Computed values

At the r2SCAN level, La₈P₄S₃ (#12) shows a density of states within about 0.4 eV of the Fermi level of 0.543 states/eV per atom. At the LDA level, a neutral Ge-on-Zn antisite (site 1 of 2) in Zn3GeSb4 (I-42m) (32-atom cell, from the pure elements) (remark: doubtful: it includes the strain energy of another functional's geometry) shows a formation energy of -0.42 eV.